Compound, Theory, C-C distance in the transition state (breaking bond) [Å], Magnitude of the transition state's imaginary frequency (rigid slab) [cm-1], Net Bader charge on the adsorbate in the transition state [e], Zero-point correction to the forward barrier [eV]
the reaction cyclo[CH(O)CHCHCHCH]* → CHCHCHCHCHO* on Rh(111), rev-vdW-DF2, 2.02, 445, -0.51, -0.07
C₂H₅* → CH₃* + CH₂* reaction on silicon-terminated PtSi(011) (axes b < a < c), rev-vdW-DF2, 2.19, 679, -0.72, -0.13
the reaction CH2CH(CH)O* → CH2CHO* + CH* on Ir(111), rev-vdW-DF2, 1.89, 568, -0.62, -0.08
ring cleavage of surface-bound cyclo[CCHCHCCHCH] to give the open-chain species CHCHCCHCHC* on W(110), rev-vdW-DF2, 2.00, 370, -2.02, -0.08